DFT results

[RPBE] PH3 adsorbed on the bare (10-10) facet of Ru, coverage 1.09 × 10¹⁴ cm⁻², molecular state (remark: at best metastable, as a reacted form is lower in r2SCAN+rVV10): shortest bond from adsorbate P to surface Ru = 2.31 Å